Calculated properties

an isolated pair of neutral V and Bi atoms, lowest electronic state found, positive if the Bi end is positive | scalar-relativistic r²SCAN | net electric dipole at a pair distance of 0.3 Å -2.95 D | net electric dipole at a pair distance of 0.35 Å 2.40 D | net electric dipole at a pair distance of 0.4 Å 2.54 D | net electric dipole at a pair distance of 0.45 Å 0.63 D | net electric dipole at a pair distance of 0.5 Å -2.51 D | net electric dipole at a pair distance of 0.6 Å -3.47 D
Ca–Pt pair (neutral atoms, isolated), lowest electronic state found, positive if the Pt end is positive | scalar-relativistic r²SCAN | net electric dipole at a pair distance of 0.3 Å 3.34 D | net electric dipole at a pair distance of 0.35 Å 2.92 D | net electric dipole at a pair distance of 0.4 Å 2.13 D | net electric dipole at a pair distance of 0.45 Å -0.30 D | net electric dipole at a pair distance of 0.5 Å -1.37 D | net electric dipole at a pair distance of 0.6 Å -1.60 D
gaseous 4-FC6H4NH2, name: 4-fluoroaniline | ωB97M-V without VV10//ωB97X-D3(BJ) | total dipole moment 2.85 D | mean static electronic polarizability volume α′ 12.0 Å^3
Zn–Au pair (neutral atoms, isolated), lowest electronic state found, positive if the Au end is positive | scalar-relativistic r²SCAN | net electric dipole at a pair distance of 0.35 Å -1.28 D | net electric dipole at a pair distance of 0.4 Å -2.50 D | net electric dipole at a pair distance of 0.45 Å -3.08 D | net electric dipole at a pair distance of 0.5 Å -2.40 D | net electric dipole at a pair distance of 0.6 Å -1.71 D | net electric dipole at a pair distance of 0.7 Å -0.92 D
gaseous SiI3N(CH3)2 | PBE0-D3(BJ) | permanent electric dipole moment 2.24 D | ε<sub>HOMO</sub> -7.10 eV | theoretical HOMO/LUMO gap, ΔE(H-L) 5.29 eV | zero-point energy 226.4 kJ/mol | standard absolute entropy, 298 K 464 J/(mol K)
gaseous SiF(OMe)3, name: fluorotrimethoxysilane | ωB97M-V without VV10//ωB97X-D3(BJ) | total dipole moment 0.20 D
gaseous SbHCl2, name: dichlorohydridoantimony | ωB97M-V without VV10//ωB97X-D3(BJ) | total dipole moment 2.65 D
gaseous TiCp(NMe2)3 | PBE0-D3(BJ) | permanent dipole moment 0.30 D | ε<sub>HOMO</sub> -5.57 eV | theoretical HOMO-LUMO separation 4.82 eV | ZPE 867.5 kJ/mol | S⦵(298 K) 587 J/(mol K) | harmonic vibrational frequency of the most intense IR band 2966 cm-1
gaseous HOSiH2OSiH2OSiH2Cl | ωB97X-D3(BJ) | permanent dipole moment 1.34 D
H–Rh pair (neutral atoms, isolated), lowest electronic state found, positive if the Rh end is positive | scalar-relativistic r²SCAN | net electric dipole at a pair distance of 1.2 Å 1.41 D | net electric dipole at a pair distance of 1.3 Å 1.59 D
Rb–Hg pair (neutral atoms, isolated), lowest electronic state found, positive if the Hg end is positive | scalar-relativistic r²SCAN | net electric dipole at a pair distance of 1.4 Å -6.11 D | net electric dipole at a pair distance of 1.5 Å -6.43 D | net electric dipole at a pair distance of 1.6 Å -6.67 D | net electric dipole at a pair distance of 1.8 Å -6.98 D | net electric dipole at a pair distance of 2 Å -7.16 D | net electric dipole at a pair distance of 2.2 Å -7.32 D
an isolated pair of neutral Kr and Ba atoms, lowest electronic state found, positive if the Ba end is positive | scalar-relativistic r²SCAN | net electric dipole at a pair distance of 3.75 Å -1.88 D | net electric dipole at a pair distance of 4 Å -1.53 D
gaseous ScCp2(iPr) | PBE0-D3(BJ) | permanent dipole moment 0.86 D | ε<sub>HOMO</sub> -5.55 eV | theoretical HOMO-LUMO separation 4.43 eV | ZPE 683.9 kJ/mol | S⦵(298 K) 495 J/(mol K) | harmonic vibrational frequency of the most intense IR band 804 cm-1
gaseous TiCl3F | ωB97X-D3(BJ) | permanent dipole moment 0.19 D
Na–La pair (neutral atoms, isolated), lowest electronic state found, positive if the La end is positive | scalar-relativistic r²SCAN | net electric dipole at a pair distance of 0.5 Å 0.13 D | net electric dipole at a pair distance of 0.6 Å 4.51 D | net electric dipole at a pair distance of 0.7 Å 5.81 D | net electric dipole at a pair distance of 0.8 Å 3.62 D | net electric dipole at a pair distance of 0.9 Å 4.08 D | net electric dipole at a pair distance of 1 Å 4.06 D
gaseous W(SiHCl2)Cl4 | ωB97X-D3(BJ) | permanent dipole moment 1.67 D
gaseous Ta(acac)(OEt)4, from the crystal with space group P21/c, 4 formula units per primitive cell | rev-vdW-DF2 | total dipole moment 4.28 D | mean r(Ta–O) 1.997 Å
gaseous BCl2(hfac), hfac: hexafluoroacetylacetonato | PBE0-D3(BJ) | permanent dipole moment 4.44 D | ε<sub>HOMO</sub> -8.51 eV | theoretical HOMO-LUMO separation 4.37 eV | ZPE 198.3 kJ/mol | S⦵(298 K) 512 J/(mol K) | harmonic vibrational frequency of the most intense IR band 1274 cm-1
gaseous Mo(N(SiH3)2)(N(CH3)2)3 | ωB97X-D3(BJ) | permanent dipole moment 2.63 D
C–Rh pair (neutral atoms, isolated), lowest electronic state found, positive if the Rh end is positive | scalar-relativistic r²SCAN | net electric dipole at a pair distance of 0.45 Å -0.73 D | net electric dipole at a pair distance of 0.5 Å -1.18 D | net electric dipole at a pair distance of 0.6 Å -4.79 D | net electric dipole at a pair distance of 0.7 Å -2.43 D | net electric dipole at a pair distance of 0.8 Å -2.03 D | net electric dipole at a pair distance of 0.9 Å -1.64 D
gaseous Sn(SiMe3)Cl3, name: trichloro(trimethylsilyl)tin | ωB97M-V without VV10//ωB97X-D3(BJ) | total dipole moment 6.00 D
H–Sr pair (neutral atoms, isolated), lowest electronic state found, positive if the Sr end is positive | scalar-relativistic r²SCAN | net electric dipole at a pair distance of 0.05 Å 0.40 D | net electric dipole at a pair distance of 0.07 Å 0.35 D | net electric dipole at a pair distance of 0.1 Å 0.32 D | net electric dipole at a pair distance of 0.125 Å 0.30 D | net electric dipole at a pair distance of 0.15 Å 0.29 D | net electric dipole at a pair distance of 0.2 Å 0.32 D
gaseous Ti(SiH2F)F3 | ωB97X-D3(BJ) | permanent dipole moment 1.11 D
gaseous Ir(CH2CHCH2)(SiH2Cl)Cl(CO)3 | ωB97X-D3(BJ) | permanent dipole moment 3.98 D